DFT results

| Formula | Space group | System | Theory | Average volume per atom [Å³/atom] |
|---|---|---|---|---|
| InGa₃As₄ | Amm2 | +3% biaxial strain in the (001) plane | r2SCAN meta-GGA | 24.9 |